an unsupported (111) nanosheet of 5 cation layers taken from the cubic P-43m polymorph of HfO2 (bare surfaces, constrained to its original symmetry) was studied in r2SCAN+rVV10 (remark: not checked against measurements; keeps its phase only while its symmetry is held), where its energy above the lowest structure found for this film equals 26 meV per cation.
an unsupported (110) nanosheet comprising 6 cationic layers of t-ZrO2 (P42/nmc) (orientation given for a 3.6 × 3.6 × 5.2 Å bulk cell, each surface carrying 1 adsorbed H2O per 26 Å²) was studied in r2SCAN+rVV10 (remark: not checked against measurements; it may have no barrier to the lower form; only metastable), where its energy above the lowest structure found for this film equals 155 meV per cation.